First-principles data

Task: estimate the DFT (r2SCAN) result for HfMoC2 (space group R3m).
Answer: formation enthalpy -0.5 eV/atom